At the r2SCAN level, Cu$_{3}$Ag in R$\bar{3}$m shows an ε″ (interband, 0.5 eV) of 14, an ε″ (interband, 0.75 eV) of 3.8, an ε″ (interband, 1 eV) of 1.6, an ε″ (interband, 1.25 eV) of 0.81, an ε″ (interband, 1.5 eV) of 0.69 and an ε″ (interband, 2 eV) of 5.8.

According to r2SCAN, Zr$_{4}$SiC$_{2}$ in Cmcm has a principal EFG component V$_{zz}$ at the Si site of 0.69 ×10²¹ V/m², a Si-site field-gradient asymmetry parameter of 0.82, a principal EFG component V$_{zz}$ at the C site of -0.58 ×10²¹ V/m² and a C-site field-gradient asymmetry parameter of 0.26.

According to r2SCAN+U, Fr$_{2}$KVF$_{6}$ in R$\bar{3}$m has a mean Bader effective charge Q$_{B}$ of Fr of 0.94 e, a mean Bader effective charge Q$_{B}$ of K of 0.89 e, a mean Bader effective charge Q$_{B}$ of V of 2.11 e and a mean Bader effective charge Q$_{B}$ of F of -0.81 e.

According to HSE06, Ba$_{2}$AlWO$_{6}$ in I4/mmm has a maximum magnitude of the atomic-sphere moment μ(W) of 0.41 Bohr magnetons.

According to r2SCAN+rVV10 shifted to the HSE06 gap, PdBrCl$_{3}$ in P1 has a long-wavelength refractive index of 2.59, an ε$_{inf}$ of 6.73, an optical constant n at 589 nm of 3.42, a static electronic birefringence of 0.685, a refractive-index anisotropy at 589 nm of 1.308 and a threshold energy for direct absorption of 1 per micrometer of 1.58 eV.

At the r2SCAN level, MgTiCu$_{4}$Zn$_{2}$ in P4/mmm shows a bulk modulus of 118 GPa.

At the r2SCAN+U level, Fr₃UF₇ in Cm shows a m$_{e}$* (DOS) of 22 m_e, an effective density of states in the conduction band at 300 K of 2.6e+21 per cm³, a separation between the lowest conduction band and the next one of the same spin of 0.14 eV, a spin splitting between the conduction band edges of 0.69 eV, an effective hole mass for density of states calculations of 24 m_e and a valence band effective density of states N$_{v}$ at 300 K of 3e+21 per cm³.

According to r2SCAN, ZrNi3Zn9 in C2/m has a plasma energy of 3.63 eV, an RMS Fermi velocity of 4.34 ×10⁵ m/s, a λ × ρ$_{0}$ of 17.3 ×10⁻¹⁶ Ω m², a smallest principal plasma frequency of 3.46 eV, a maximum plasma frequency of 3.95 eV and a resistivity × MFP along the best axis of 15.1 ×10⁻¹⁶ Ω m².

According to r2SCAN, double perovskite Ba$_{2}$ErRuO$_{6}$ has a mean Bader effective charge Q$_{B}$ of Ba of 1.58 e, a mean Bader effective charge Q$_{B}$ of Er of 2.15 e, a mean Bader effective charge Q$_{B}$ of Ru of 2.14 e and a mean Bader effective charge Q$_{B}$ of O of -1.24 e.

According to r2SCAN, Ba$_{2}$ZnSi in Amm2 has a 5d-projected local density of states at the Fermi level per eV per barium atom of 0.26, a 3d-projected local density of states at the Fermi level per eV per zinc atom of 0.006 and a 3p-projected local density of states at the Fermi level per eV per silicon atom of 0.37.

According to r2SCAN, HfZr6Al in P4/mmm has a formation enthalpy of -0.1 eV/atom.

At the r2SCAN shifted to the HSE06 gap level, Li$_{8}$ThO$_{6}$ in R$\bar{3}$ shows an ordinary-ray index of refraction at a wavelength of 589 nm of 1.75 and a c-axis refractive index at 589 nm of 1.79.

At the r2SCAN+rVV10 level, BaLaAuSe$_{3}$ in Cmcm shows a magnitude of C$_{Q}$(La) of 16.5 MHz and a position of the highest-frequency peak in the lanthanum NQR spectrum of 3.49 MHz.

At the r2SCAN level, CuSc$_{2}$SbO$_{6}$ in R3 shows a magnitude of C$_{Q}$(Sb) of 32.6 MHz and a position of the highest-frequency peak in the antimony NQR spectrum of 9.77 MHz.

According to r2SCAN, Sc$_{2}$HfPd$_{3}$ in Cmmm has a g(E$_{F}$) of 0.73 per eV per atom.

According to r2SCAN, La$_{2}$Co$_{2}$Te in P6$_{3}$/mmc has a bulk modulus of 68 GPa.

According to r2SCAN+rVV10, C$_{15}$H$_{8}$O$_{4}$ in P$\bar{1}$ has a conduction-band effective mass of 2.80 m_e.

At the r2SCAN level, Ni$_{4}$Rh$_{3}$Zn in I4/mmm shows a mean Bader effective charge Q$_{B}$ of Ni of 0.11 e, a mean Bader effective charge Q$_{B}$ of Rh of -0.27 e and a mean Bader effective charge Q$_{B}$ of Zn of 0.38 e.

At the r2SCAN+rVV10 level, CeNdH$_{2}$Br$_{4}$ in P$\bar{6}$m2 shows a Ce–H nearest-neighbor distance of 2.31 Å, a Nd–H nearest-neighbor distance of 2.31 Å, a Nd–Br nearest-neighbor distance of 3.02 Å and a Ce–Br nearest-neighbor distance of 3.03 Å.

At the r2SCAN level, TaCo$_{6}$Zn$_{5}$ in Cmmm shows a D(E$_{F}$) with spin-orbit interaction of 0.46 per eV per atom and a cohesive energy with SOC of 3.57 eV/atom.

At the r2SCAN level, SrZrNi$_{2}$As$_{2}$ in P6$_{3}$/mmc shows a Ni–As nearest-neighbor distance of 2.32 Å, a Zr–Ni nearest-neighbor distance of 2.80 Å and a Sr–As nearest-neighbor distance of 3.20 Å.

At the r2SCAN level, ordered YbIn$_{1.5}$Ga$_{0.5}$ in P3m1 shows a per-atom electron population of the occupied Yb(5d) states of 1.8, an Yb 5d-band center vs. E$_{F}$ (occupied states) of -3.45 eV, a per-atom electron population of the occupied Yb(4f) states of 13.8, an Yb 4f-band center vs. E$_{F}$ (occupied states) of -0.31 eV, a per-atom electron population of the occupied In(5s) states of 0.9 and an In 5s-band center vs. E$_{F}$ (occupied states) of -6.34 eV.

At the r2SCAN level, V2NiSi in P4/mmm shows a spectral width of the indefinite-permittivity range of 0.00 eV and an interband ε$_{2}$ averaged over 800–2500 nm of 38.

At the r2SCAN+U level, Y2CoAlO6 in P21/c shows an Al–O nearest-neighbor distance of 1.89 Å, a Co–O nearest-neighbor distance of 1.92 Å and an Y–O nearest-neighbor distance of 2.24 Å.